First-principles data

AlInP2 [P3m1, #156], biaxially strained by +0.5% in the (0001) plane | GFN1-xTB (tight binding) | atomic volume: 24.1 Å³ per atom
Co5NiTa2Ti2 [P4mm, #99] | LDA | magnetic moment: 0.03 Bohr magnetons per atom
GeSi2Sn [Pmm2, #25], biaxially strained by -0.8% in the (001) plane | PBE | longest Ge–neighbour distance in the first coordination sphere: 2.623 Å | strain perpendicular to the (001) plane: 0.609 %
Mo2Se3Te5W2 [P3m1, #156], sheared by +1.12% between the [1-100] and [0001] axes | rev-vdW-DF2 | harmonic mean of the directional hole effective masses: 1.818 mₑ | energy relative to the unstrained structure: 0.182 meV atom⁻¹ | shear component of the stress tensor: 0.220 GPa